Calculated properties

TiRhGe (space group No. 194)
functional: DFT (LDA)
density of states within about 0.2 eV of the Fermi level: 0.647 states/eV per atom

Ni3Ag3Sn2 (space group No. 187)
functional: r2SCAN+rVV10
density of states within about 0.2 eV of the Fermi level: 0.574 states/eV per atom

fluorite-type PtSn2 (space group Fm-3m)
functional: DFT (r2SCAN)
density of states within about 0.2 eV of the Fermi level: 0.317 states/eV per atom
mean Fermi velocity: 9.340 10⁵ m/s

AgAuIn2 (space group No. 38)
functional: DFT (PBEsol)
density of states within about 0.2 eV of the Fermi level: 0.292 states/eV per atom
shear modulus (Hill average): 22.47 GPa
Young's modulus (Hill average): 61.65 GPa
Drude plasma energy (mean over directions): 7.568 eV
resistivity times mean free path, ρλ (mean over directions): 10.59 10⁻¹⁶ Ω m²
Poisson's ratio (Hill average): 0.372

RuRh3 (space group P-6m2)
functional: DFT (r2SCAN)
density of states within about 0.2 eV of the Fermi level: 1.313 states/eV per atom
mean Fermi velocity: 4.152 10⁵ m/s

Zn3SiAl (space group No. 186)
functional: DFT (PBEsol)
remark: doubtful: the k-mesh, or the interpolation on it, may be too coarse
density of states within about 0.2 eV of the Fermi level: 0.256 states/eV per atom

Pt3Cu2 (space group No. 166), at 16 GPa
functional: mBEEF
remark: doubtful: the average over energy may be far from the value at the Fermi level itself, and can even change the other way
density of states within about 0.2 eV of the Fermi level: 0.711 states/eV per atom

Nb3IrPt2 (space group No. 123)
functional: hybrid DFT (HSE06)
density of states within about 0.2 eV of the Fermi level: 0.544 states/eV per atom

Ge5C3 (space group No. 8)
functional: GFN1-xTB (tight binding)
density of states within about 0.2 eV of the Fermi level: 0.160 states/eV per atom
shear modulus (Hill average): 37.23 GPa
Young's modulus (Hill average): 99.10 GPa
Poisson's ratio (Hill average): 0.331
longitudinal speed of sound in a polycrystal: 5.245 km/s
transverse speed of sound in a polycrystal: 2.637 km/s

CoCu2In2 (space group No. 156), at 4 GPa
functional: MVS
density of states within about 0.2 eV of the Fermi level: 0.681 states/eV per atom

Sc4Ru3In (space group No. 123)
functional: DFT (PBEsol)
density of states within about 0.2 eV of the Fermi level: 0.560 states/eV per atom
shear modulus (Hill average): 53.02 GPa
Young's modulus (Hill average): 140.4 GPa
elastic constant C11: 204.6 GPa
elastic constant C12: 105.5 GPa
elastic constant C13: 99.36 GPa

MgIn3O (space group No. 221)
functional: N12
density of states within about 0.2 eV of the Fermi level: 0.442 states/eV per atom
elastic constant C11: 37.40 GPa
elastic constant C12: 46.56 GPa
elastic constant C44: -1.41 GPa

In3Ga (space group Pm-3m)
functional: TM
remark: doubtful: the k-mesh, or the interpolation on it, may be too coarse
density of states within about 0.2 eV of the Fermi level: 0.503 states/eV per atom
mean Fermi velocity: 11.56 10⁵ m/s

MnCoZn4 (space group No. 123), -2% uniaxial strain along [100]
functional: DFT (PBEsol)
density of states within about 0.2 eV of the Fermi level: 0.585 states/eV per atom
spin polarisation near the Fermi level: -34.25 %
largest spin moment on one atom: 2.636 μB
energy relative to the unstrained cell: 1.425 meV/atom
uniaxial stress, positive in tension: -1.726 GPa

NbRh (space group No. 65)
functional: TM
density of states within about 0.2 eV of the Fermi level: 0.916 states/eV per atom
mean Fermi velocity: 3.890 10⁵ m/s

ScNbMoGa (space group No. 99), +1% biaxial strain in the (110) plane
functional: optB88-vdW
density of states within about 0.2 eV of the Fermi level: 0.716 states/eV per atom
mean Fermi velocity: 3.071 10⁵ m/s
energy relative to the unstrained cell: 1.917 meV/atom
mean in-plane stress, positive in tension: 1.752 GPa